Calculated properties

Compound	Space group	System	Functional	Remark	Result
ordered GaAs₀.₈Sb₀.₂	Imm2, orthorhombic	-	PET-OMat-S (machine-learned potential)	without LO-TO splitting	highest zone-center phonon 249 cm⁻¹
Nb₃N₅(001) slab	Cmcm, orthorhombic	t_film = 15.5 Å	PW91	-	electron affinity 3.71 eV
ordered CdSe₀.₅Te₀.₅(112̄0) slab	P3m1, trigonal	t_film = 6.7 Å	HSE06@PBE	-	computed band gap 2.44 eV
LiOH	-	neutral lithium-site vacancy in a sheet, 24-atom cell, chemical potentials of the pure elements	MACE-MPA-0 (machine-learned potential)	-	formation energy 4.19 eV
ordered Al₀.₂₅In₀.₇₅P₀.₅As₀.₅	P1, triclinic	-	PET-OMAD-S+D3(BJ) (machine-learned potential)	-	energy of mixing from In2PAs and Al2PAs in the Cm structure 4.792 meV/atom
B2 NiAl	Pm3̄m, cubic	gallium substituting for aluminum, substitution level 1/16	PBEsol	-	density of states within about 0.4 eV of the Fermi level 0.428 states/eV per atom
ZrTi₂N₃	P3̄m1, trigonal	niobium substituting for titanium, substitution level 1/8	PBE	-	lattice constant a 3.105 Å; lattice constant c 7.580 Å; mean distance from the doped site to its 6 nearest neighbours 2.195 Å; change in volume per atom 0.949 %
ordered Hf₀.₅Ti₀.₅O₂(110) slab	I4₁/amd, tetragonal	t_film = 7.1 Å	LDA	-	ionization energy 7.67 eV
anhydrite (CaSO4)	Cmcm	Y substituting for Ca, 1 in 8	r²SCAN	-	substitution energy 2.44 eV
RhSi(010) slab	P2₁/c, monoclinic	t_film = 9.2 Å	PW91	-	density of states within about 0.2 eV of the Fermi level 0.312 states/eV per atom
TiSiC₂(112̄0) slab	R3m, rhombohedral	t_film = 9.6 Å	PBEsol	-	ionization energy 4.28 eV
3R-CuInO₂	-	neutral oxygen interstitial, 28-atom supercell	PBE+D4	-	net spin moment of the cell 2.074 μB; largest spin moment on one atom 0.458 μB